DFT results

Q: What does DFT-LDA give for orthorhombic V6Mo3Ti2Cr (Immm, #71) (remark: doubtful: it includes the strain energy of another functional's geometry)?
A: The ΔH_mix relative to V2MoCr (Fm-3m) and V2MoTi (Fm-3m) is 3.986 meV per atom.